HISS run on monoclinic ZrO2 in P21/c, Sb on Zr's site, net spin 0 μB at charge +1 and 1 μB at charge 0 (remark: one charge is never the lowest (negative U); such values missed their lab check) finished: vertical emission energy if radiative (electron capture at charge +1) = 0.23 eV, vertical photoionization energy (electron release from charge 0) = 3.56 eV
HISS run on zinc-blende SiGe in F-43m, vacancy of Si next to interstitial H, an ordered alloy, net spin 0 μB at charge +1 and 1 μB at charge 0 (remark: such values missed their lab check) finished: vertical emission energy if radiative (electron capture at charge +1) = 1.06 eV, vertical photoionization energy (electron release from charge 0) = 1.28 eV, vertical emission energy if radiative (hole capture at charge 0) = 0.07 eV, vertical photoionization energy (hole release from charge +1) = 0.29 eV
HSE run on monoclinic HfO2 in P21/c, Nb on Hf's site next to Si on Hf's site, net spin 1 μB at charge -2 and 2 μB at charge -3 (remark: may be a broken-symmetry spin state; the pair isn't bound at some charges; the host also self-traps holes; such energies were too low in their lab check) finished: vertical emission energy if radiative (hole capture at charge -3) = 4.15 eV
DD-r²SCAN run on β-Si3N4 in P63/m, vacancy of N next to interstitial H, on the N site with 3 Si neighbours at a mean 1.73 Å, net spin 1 μB at charge +1 and 0 μB at charge 0, in a metastable form at charge 0 (remark: one charge is never the lowest (negative U); a lower electronic state was found; such values missed their lab check) finished: vertical emission energy if radiative (electron capture at charge +1) = 2.90 eV, vertical photoionization energy (electron release from charge 0) = 5.99 eV, vertical emission energy if radiative (hole capture at charge 0) = 0.97 eV, vertical photoionization energy (hole release from charge +1) = 4.05 eV
HSE run on rutile TiO2, Mo_Ti center, total spin moment of 0 μB in the +2 charge state and 1 μB in the +1 charge state (remark: depends on the cell's size; the host also self-traps holes; such energies were too low in their lab check) finished: vertical emission energy if radiative (hole capture at charge +1) = 1.15 eV, vertical photoionization energy (hole release from charge +2) = 3.32 eV
r²SCAN run on β-Ga2O3 in C2/m, no. 12, K_Ga center, Ga site, CN = 4 (O), d_avg = 1.84 Å, M = 4 μB (q = +2), 3 μB (q = +1), metastable at q = +1 (remark: the same atoms are lower as another defect; the spin is unsure; one charge would lose its carrier to a band; such energies were too low in their lab check) finished: vertical emission energy if radiative (electron capture at charge +2) = 2.54 eV
DD-r²SCAN run on 3C-GaP, Pt_Ga center, total spin moment of 1 μB in the 0 charge state and 0 μB in the -1 charge state (remark: the spin is unsure; a lower electronic state was found; such values missed their lab check) finished: vertical emission energy if radiative (electron capture at charge 0) = 1.20 eV, vertical photoionization energy (electron release from charge -1) = 1.60 eV, vertical emission energy if radiative (hole capture at charge -1) = 0.76 eV, vertical photoionization energy (hole release from charge 0) = 1.15 eV
HISS run on ordered Hf0.5Zr0.5O2 in Pc, no. 7, H_i–W_Hf pair, total spin moment of 0 μB in the +3 charge state and 1 μB in the +2 charge state (remark: the pair isn't bound at some charges; the host also self-traps holes; such values missed their lab check) finished: vertical emission energy if radiative (hole capture at charge +2) = 2.18 eV, vertical photoionization energy (hole release from charge +3) = 4.35 eV
r²SCAN run on diamond cubic Si in Fd-3m, Pt on Si's site next to Se on Si's site, net spin 1 μB at charge +1 and 2 μB at charge 0 (remark: the spin is unsure; such energies were too low in their lab check) finished: vertical emission energy if radiative (electron capture at charge +1) = 0.17 eV, vertical photoionization energy (electron release from charge 0) = 0.36 eV, vertical emission energy if radiative (hole capture at charge 0) = 0.41 eV, vertical photoionization energy (hole release from charge +1) = 0.60 eV
DD-r²SCAN run on tetragonal rutile SnO2, Ga_Sn center, M_tot = 2 μ_B at q = +1, M_tot = 1 μ_B at q = 0, metastable state at q = 0 (remark: such values missed their lab check) finished: vertical emission energy if radiative (electron capture at charge +1) = 1.49 eV, vertical photoionization energy (hole release from charge +1) = 2.50 eV
r²SCAN run on B1 MgO, N_O center, total spin moment of 2 μB in the +1 charge state and 1 μB in the 0 charge state (remark: such energies were too low in their lab check) finished: vertical emission energy if radiative (electron capture at charge +1) = 4.22 eV, vertical photoionization energy (hole release from charge +1) = 1.47 eV
HISS run on molybdenite (MoS2) in P63/mmc, no. 194, C_S center, total spin moment of 0 μB in the 0 charge state and 1 μB in the -1 charge state (remark: such values missed their lab check) finished: vertical emission energy if radiative (electron capture at charge 0) = 0.25 eV, vertical photoionization energy (electron release from charge -1) = 0.91 eV, vertical emission energy if radiative (hole capture at charge -1) = 0.42 eV, vertical photoionization energy (hole release from charge 0) = 1.07 eV